With r²SCAN, we obtain for LaZr₄S₈ (R3̄m) a total magnetic moment per atom of 0.00 μB per atom.
With r2SCAN+rVV10, we obtain for Zn₃In₂Se₆ (R3) a total magnetic moment per atom of 0.00 μB per atom.
With r²SCAN, we obtain for CaCuAs₂ (Pnma) a total magnetic moment per atom of 0.00 μB per atom.
With r²SCAN, we obtain for Tl₄SiS₄ (Cc) a total magnetic moment per atom of 0.00 μB per atom.